We ran PBEsol ΔSCF on r2SCAN+rVV10 geometries on a Hf atom (in Cl3Hf; bonded to 3 Cl, and to 2 O of the surface) of reacted HfCl4 (split into Cl3Hf (on Hf and O) and Cl (on Hf)) on clean surface of HfO2 in the amorphous phase (adsorbed at an areal density of 0.84/nm²) (remark: its lab check passed, but had no case like this; one small patch, and a learned potential made the glass; its calibration, in a metal, may not carry over; other products may be lower; less sure for a transition metal in a compound) and found that its Hf 4f7/2 core ionization energy (relative to the vacuum level of the surface with no adsorbate, calibrated using one experimental peak) is 21.96 eV.